formula & symmetry & case & functional & product of resistivity and electron mean free path along the c direction [10⁻¹⁶ Ω m²] \\
\hline
YRu$_{2}$Ga$_{3}$ intermetallic & P6/mmm & - & r²SCAN & 10.14 \\
CaAuPtGe2 & I-4m2 & - & GGA-PBEsol & 12.44 \\
LaZnN (lanthanum zinc nitride) & P4$_{2}$/mmc & constrained to the LaNiN lattice & r²SCAN & 18.24 \\
SrIn$_{5}$ intermetallic & P6/mmm & - & r²SCAN & 20.14 \\
SrRu$_{2}$GeAs & I4mm & - & r²SCAN & 12.85 \\
Pd3Ge2 & P-3m1 & - & GGA-PBEsol & 9.250 \\
CaTi$_{2}$Ir$_{2}$ intermetallic & I4/mmm & - & r²SCAN & 13.51 \\
Pt$_{2}$IrCu$_{3}$ intermetallic & P4/mmm & - & r²SCAN & 10.25 \\
Ca$_{2}$Ag$_{3}$ intermetallic & P$\bar{3}$m1 & - & r²SCAN & 15.68 \\
LaHf$_{2}$Ga$_{2}$ intermetallic & I4/mmm & - & GGA-PBEsol & 9.324 \\
ZrNbMo$_{2}$Ge$_{2}$ (zirconium niobium molybdenum germanide) & P4mm & - & r²SCAN & 19.35 \\
CaRuNiSi$_{2}$ (calcium ruthenium nickel silicide) & I$\bar{4}$m2 & constrained to the CaRuPtSi$_{2}$ lattice & GGA-PBEsol & 13.85 \\
ZrTi2NbGe2 & P4mm & - & r²SCAN & 24.61 \\
AgCuZn$_{2}$ intermetallic & I$\bar{4}$m2 & - & BEEF-vdW & 12.32 \\
Ba$_{2}$SrCaAu intermetallic & P4/mmm & - & r²SCAN & 36.57 \\
MgAu$_{2}$ZnAl intermetallic & P3m1 & - & GGA-PBEsol & 14.59 \\